formula	symmetry	system	theory	result
triclinic CuSc3O5	P-1	-	DFT-r2SCAN	V/N 12 Å³/atom
monoclinic ZnGaPO	P21	non-spin-polarized	r2SCAN+rVV10	calculated energy band gap 0.1 eV